KAgCrO4 in No. 1, no spin
functional: r2SCAN+U
calculated band gap Eg: 1.84 eV

SrMn2O4 in No. 2
functional: r2SCAN+U+rVV10
V/N: 13.2 A^3/atom

La2CdSe4 in No. 122
functional: r2SCAN+rVV10
magnetization M: 0.00 μB per atom

Cr3Te2Se2 in No. 12
functional: PBE
density ρ: 6.34 g cm⁻³
signed distance to the hull of all other phases (positive above): 7 meV/atom
cohesion energy: 3.54 eV per atom
density of states at the Fermi energy: 0.58 per eV per atom

Dy3Au4Si4 in No. 71
functional: r2SCAN
density ρ: 10.72 g cm⁻³
density of states at the Fermi energy: 0.319 per eV per atom

BaTcO3 in No. 221, element: Tc
functional: PBEsol+U+V (U and V by linear response)
maximum atomic moment m_max within PBEsol+U+V: 1.60 μ_B

NaMn2AlO6 in No. 12
functional: HSE06
calculated smallest valence-to-conduction band separation at the same k-point: 3.65 eV

Cs2MnCl6 in No. 225
functional: PBE
density ρ: 3.04 g cm⁻³
signed distance to the hull of all other phases (positive above): -95 meV/atom
cohesion energy: 3.06 eV per atom

Na2MnP in No. 129
functional: r2SCAN
formation energy: -0.49 eV per atom

P2O2F4 in P-1
functional: PBE+D3
formation energy: -2.24 eV per atom

NiSeO4·H2O in No. 15
functional: r2SCAN+U+rVV10
largest site-resolved magnetic moment: 1.72 μ_B
net magnetization: 0.00 T
E(lowest non-FM order) − E(FM): -2 meV per magnetic atom

BaNiF5 in No. 71
functional: r2SCAN+U
density ρ: 5.13 g cm⁻³
signed distance to the hull of all other phases (positive above): 31 meV/atom